First-principles data

A freestanding sheet of MoTaSeTe3 was studied in r²SCAN (remark: doubtful), where its work function φ equals 5.1 eV.
A freestanding sheet of MoZrS4 (biaxially strained in plane by +0.5%) was studied in RPBE, where its work function φ equals 6.0 eV.
A sheet of CoOCl was studied in AM05, where its work function φ equals 5.5 eV.
A freestanding sheet of SnZrSe4 (biaxially strained in plane by -1.2%) was studied in r²SCAN, where its work function φ equals 6.1 eV.
Within GGA-PBE, a sheet of NbSnTe4 is found to have a work function φ of 5.2 eV.
A freestanding sheet of MoSnSe4 was studied in GGA-PBE, where its work function φ equals 5.3 eV.
A freestanding sheet of Pt3Te2 (biaxially strained in plane by -1%) was studied in revPBE, where its work function φ equals 3.7 eV.
Within GGA-PBEsol, a sheet of HfTaSn2S8 is found to have a work function φ of 5.7 eV.